[r²SCAN] Nb3Al (Pm-3n, #223), free-standing wire, 0.86 nm across and running along [110],, 24-atom Al6Nb18 repeat unit (remark: magnetic here, unlike the bulk, perhaps spuriously; functionals differ widely on its moments): largest atomic magnetic moment = 0.63 μB, lowest atomic magnetic moment (negative if opposed to the largest) = -0.14 μB, net sum of the atomic magnetic moments (per 24-atom cell) = 1.72 μB
[r²SCAN] TaAs (I41md), free-standing 0.59 nm thick (001) film, 4 atomic layers, unlike faces with the top one Ta-terminated, with 8.4 H atoms/nm² adsorbed in an ordered layer on the top face (remark: magnetic here, unlike the bulk, perhaps spuriously; functionals differ widely on its moments): largest atomic magnetic moment = 0.34 μB, lowest atomic magnetic moment (negative if opposed to the largest) = -0.01 μB, net sum of the atomic magnetic moments (per 5-atom cell) = 0.40 μB
[RPBE on rescaled r2SCAN geometries] W2N (I41/amd, #141), free-standing wire, 0.57 nm across and running along [100],, 9-atom W6N3 repeat unit (remark: partly reconstructed from the ideal cut): largest atomic magnetic moment = 0.22 μB, lowest atomic magnetic moment (negative if opposed to the largest) = -0.06 μB, net sum of the atomic magnetic moments (per 9-atom cell) = 0.52 μB
[RPBE on rescaled r2SCAN geometries] Re (P63/mmc, #194), isolated 0.22 nm thick (0001) slab, 1-atom-thick layer (remark: the relaxation wasn't fully converged): largest atomic magnetic moment = 0.83 μB, net sum of the atomic magnetic moments (per 1-atom cell) = 0.83 μB
[RPBE on rescaled r2SCAN geometries] NbP (I41md, #109), isolated 1.09 nm thick (112) slab, asymmetric slab of 10 atomic layers, ordered H adlayer (3.4 atoms/nm²) on the Nb-terminated top surface (remark: functionals differ widely on its moments): largest atomic magnetic moment = 0.07 μB, lowest atomic magnetic moment (negative if opposed to the largest) = 0.00 μB, net sum of the atomic magnetic moments (per 21-atom cell) = 0.10 μB
[PBEsol on rescaled r2SCAN geometries] VSi2 (P6222), free-standing 2.32 nm thick (0001) film, 11 atomic layers: largest atomic magnetic moment = 1.03 μB, lowest atomic magnetic moment (negative if opposed to the largest) = -0.01 μB, net sum of the atomic magnetic moments (per 33-atom cell) = 2.40 μB
[r²SCAN] Mo3Si (Pm-3n), free-standing 0.18 nm thick (100) film, 1 atomic layer, both faces Mo/Si-terminated (remark: partly reconstructed from the ideal cut; magnetic here, unlike the bulk, perhaps spuriously; functionals differ widely on its moments): largest atomic magnetic moment = 1.40 μB, lowest atomic magnetic moment (negative if opposed to the largest) = -1.40 μB, net sum of the atomic magnetic moments (per 3-atom cell) = 0.00 μB
[r²SCAN] Ti (P63/mmc, #194), free-standing wire, 0.87 nm across and running along [2-1-10],, 10 atoms/cell (remark: magnetic here, unlike the bulk, perhaps spuriously; functionals differ widely on its moments; a lower magnetic state may have been missed): largest atomic magnetic moment = 1.03 μB, lowest atomic magnetic moment (negative if opposed to the largest) = -1.03 μB, net sum of the atomic magnetic moments (per 10-atom cell) = 0.01 μB
[PBEsol on rescaled r2SCAN geometries] ScAl (Pm-3m, #221), free-standing wire, 1.01 nm across and running along [110],, 20-atom Al10Sc10 repeat unit: largest atomic magnetic moment = 0.28 μB, lowest atomic magnetic moment (negative if opposed to the largest) = 0.00 μB, net sum of the atomic magnetic moments (per 20-atom cell) = 1.10 μB
[r²SCAN] Ru (P63/mmc), cleavage through a sheet of Zn on Ru sites in the (0001) plane, 3.95 Zn per nm² or 1 per 4 primitive cells of the plane, neutral cell, cut between atomic planes 2.13 Å apart (remark: r2SCAN probably overstates the clean faces' magnetism): largest atomic magnetic moment (at a rigid opening of 0.45 Å) = 0.51 μB, largest atomic magnetic moment (at a rigid opening of 0.55 Å) = 0.53 μB, largest atomic magnetic moment (at a rigid opening of 0.65 Å) = 0.53 μB, largest atomic magnetic moment (at a rigid opening of 0.9 Å) = 0.53 μB, largest atomic magnetic moment (at a rigid opening of 1.4 Å) = 0.54 μB, largest atomic magnetic moment (at a rigid opening of 2.2 Å) = 0.57 μB
[r²SCAN] TiAl (P4/mmm, #123), isolated 3.01 nm thick (111) slab, 13 atomic monolayers, 4-atom cell indexing (remark: magnetic here, unlike the bulk, perhaps spuriously; functionals differ widely on its moments): largest atomic magnetic moment = 1.11 μB, lowest atomic magnetic moment (negative if opposed to the largest) = -0.33 μB, net sum of the atomic magnetic moments (per 26-atom cell) = 2.34 μB
[RPBE on rescaled r2SCAN geometries] HfN (Fm-3m, #225), free-standing wire, 0.43 nm across and running along [110],, 4-atom Hf2N2 repeat unit: largest atomic magnetic moment = 0.32 μB, lowest atomic magnetic moment (negative if opposed to the largest) = -0.32 μB, net sum of the atomic magnetic moments (per 4-atom cell) = 0.00 μB
[RPBE on rescaled r2SCAN geometries] CoSi (P213, #198), isolated 0.62 nm thick (110) slab, N = 12 layers, Si-terminated both sides, cleaved 0.58 Å above the next mixed Co/Si layer, H coverage 3.7 nm⁻² (ordered, top face only) (remark: functionals differ widely on its moments): largest atomic magnetic moment = 0.57 μB, lowest atomic magnetic moment (negative if opposed to the largest) = -0.01 μB, net sum of the atomic magnetic moments (per 17-atom cell) = 1.71 μB
[RPBE on rescaled r2SCAN geometries] Ru2Si (Pnma, #62), free-standing wire, 0.58 nm across and running along [001],, 15-atom Ru10Si5 repeat unit (remark: partly reconstructed from the ideal cut; functionals differ widely on its moments): largest atomic magnetic moment = 0.27 μB, lowest atomic magnetic moment (negative if opposed to the largest) = -0.17 μB, net sum of the atomic magnetic moments (per 15-atom cell) = 0.70 μB
[RPBE on rescaled r2SCAN geometries] NbAs (I41md), free-standing 1.65 nm diameter [100] nanowire, 42 atoms per repeat, as Nb21As21 (remark: partly reconstructed from the ideal cut; its moments gain little, and may vanish with more k-points): largest atomic magnetic moment = 0.52 μB, lowest atomic magnetic moment (negative if opposed to the largest) = -0.09 μB, net sum of the atomic magnetic moments (per 42-atom cell) = 0.66 μB
[RPBE on rescaled PBEsol geometries] Ni (Fm-3m, #225), isolated 1.4 nm thick (111) slab, 7-layer slab: largest atomic magnetic moment = 0.70 μB, lowest atomic magnetic moment (negative if opposed to the largest) = 0.65 μB, net sum of the atomic magnetic moments (per 7-atom cell) = 4.77 μB
[r²SCAN] OsSi (Pm-3m), free-standing 1.15 nm diameter [100] nanowire, 24 atoms per repeat, as Os12Si12 (remark: magnetic here, unlike the bulk, perhaps spuriously; another spin state competes; another spin state is nearly tied, and may conduct very differently): largest atomic magnetic moment = 0.07 μB, lowest atomic magnetic moment (negative if opposed to the largest) = -0.04 μB, net sum of the atomic magnetic moments (per 24-atom cell) = 0.12 μB
[RPBE on rescaled r2SCAN geometries] IrSi (Pnma, #62), isolated 0.83 nm thick (101) slab, 12-atomic-layer slab, Ir-terminated on both sides, unrelaxed spacing of 0.21 Å to the subsurface Si layer (remark: functionals differ widely on its moments): largest atomic magnetic moment = 0.00 μB
[PBEsol on rescaled r2SCAN geometries] ZrSi2 (Cmcm), free-standing 0.42 nm diameter [001] nanowire, 3 atoms per repeat, as ZrSi2 (remark: another spin state competes): largest atomic magnetic moment = 0.70 μB, lowest atomic magnetic moment (negative if opposed to the largest) = 0.00 μB, net sum of the atomic magnetic moments (per 3-atom cell) = 0.71 μB
[RPBE on rescaled r2SCAN geometries] Rh (Fm-3m), free-standing 1.21 nm thick (110) film, 9 atomic layers, with 9.8 F atoms/nm² adsorbed in an ordered layer on the top face (remark: functionals differ widely on its moments): largest atomic magnetic moment = 0.00 μB
[RPBE on rescaled r2SCAN geometries] Al2Sc (Fd-3m, #227), free-standing wire, 0.8 nm across and running along [110],, 15-atom Al10Sc5 repeat unit: largest atomic magnetic moment = 0.39 μB, lowest atomic magnetic moment (negative if opposed to the largest) = 0.00 μB, net sum of the atomic magnetic moments (per 15-atom cell) = 1.33 μB